First-principles data

optPBE-vdW run on Hf2TiS4Se2, neutral antisite selenium on the sulfur sublattice (next to 2 Hf and 1 Ti) in a sheet, 27-atom simulation cell finished: EA = 5.60 eV
r2SCAN run on KLaSSe(11-20) slab (space group R3m, rhombohedral), 6.5 Å thick film finished: EA = 2.16 eV
rVV10 run on InGa3Se3S, sheet finished: EA = 4.30 eV
HISS run on scheelite-type barium molybdate(VI), (001) facet, 9.5 Å thick film finished: EA = 2.35 eV